DFT results

crystal & system & method & remark & Fermi level above the amorphous HfO$_{2}$ VBM at which charge states +1 and -1 have equal formation energy [eV] \\
\hline
V_O with added H near the a-HfO$_{2}$/a-Al$_{2}$O$_{3}$ interface & at a depth of 0.1 Å in amorphous Al$_{2}$O$_{3}$ from interface 1 & HSE06 & one site in one model; the glass itself may hold the carrier; this method missed its lab check & 5.04 \\